Computed values

PtNi2CuAl4 (Pmmm), neutral Cu-on-Ni antisite (site 2 of 2), 32-atom cell, from the pure elements | PET-OMat-S (machine-learned potential) | formation enthalpy: 0.93 eV
MgY2Cu2 (P4/mbm), neutral Y interstitial, 30-atom cell, from the pure elements | PBEsol (remark: doubtful) | formation enthalpy: 1.98 eV
BaSrAl4O8 (Imm2), neutral O vacancy (site 2 of 3), 28-atom cell, from the pure elements | HSE06 (remark: doubtful: it includes the strain energy of another functional's geometry) | formation enthalpy: 6.18 eV
monoclinic Cs4HClBr2 (#10), neutral Br antisite on the Cl site, 32-atom supercell, referenced to the pure elements | SG4 (remark: doubtful: it includes the strain energy of another functional's geometry) | formation enthalpy: 0.25 eV
tetragonal Nb8Rh (#139), neutral C at an interstitial site, Rh-rich limit, 27-atom supercell | HSE06 (remark: doubtful: it includes the strain energy of another functional's geometry) | formation enthalpy: -0.74 eV
triclinic Sn2GeSi2 (#1), neutral Sn antisite on the Ge site (next to 2 Si and 2 Sn), 30-atom supercell, referenced to the pure elements | optB86b-vdW (remark: doubtful: it includes the strain energy of another functional's geometry) | formation enthalpy: 0.14 eV
Cd2SnSi2O8 (C2/m), neutral Sn interstitial, 26-atom cell, from the pure elements | HSE06 (remark: doubtful: it includes the strain energy of another functional's geometry) | formation enthalpy: 0.53 eV
orthorhombic CaPb4S5 (#71), neutral Ca antisite on the Pb site (site 2 of 2), 30-atom supercell, referenced to the pure elements | WC (remark: doubtful: it includes the strain energy of another functional's geometry) | formation enthalpy: -3.26 eV
monoclinic Pb3Sn2HgTe6 (#6), neutral Sn vacancy defect (site 1 of 2), 24-atom supercell, referenced to the pure elements | PBEsol | formation enthalpy: 1.22 eV
orthorhombic Pb4F7I (#63), neutral Pb vacancy defect (4-fold site), 24-atom supercell, referenced to the pure elements | r²SCAN+rVV10 | formation enthalpy: 5.81 eV
triclinic BaAs2Te2Se6 (#2), neutral As vacancy defect, 33-atom supercell, referenced to the pure elements | rev-vdW-DF2 (remark: doubtful: it includes the strain energy of another functional's geometry) | formation enthalpy: 0.97 eV
rhombohedral Hf4ZrC4N (#160), neutral Hf antisite on the Zr site, 40-atom supercell, referenced to the pure elements | SOGGA (remark: doubtful: it includes the strain energy of another functional's geometry) | formation enthalpy: -0.11 eV
trigonal TaGe2 (#151), neutral Ta vacancy defect, Ge-rich limit, 27-atom supercell | r²SCAN (remark: doubtful: it includes the strain energy of another functional's geometry) | formation enthalpy: 1.70 eV
monoclinic Sn3Ge2SiN8 (#8), neutral Si antisite on the Sn site (4-fold site), 28-atom supercell, referenced to the pure elements | PET-OMAD-S (machine-learned potential) (remark: doubtful: the cell isn't fully relaxed) | formation enthalpy: -1.73 eV
Cs2NaVI6 (P-3m1), neutral Cs interstitial, 30-atom cell, from the pure elements | PBEsol | formation enthalpy: -1.38 eV
tetragonal Nb2Fe (#139), neutral Fe antisite on the Nb site, Nb-rich limit, 27-atom supercell | HSE06 (remark: doubtful: it includes the strain energy of another functional's geometry) | formation enthalpy: -0.39 eV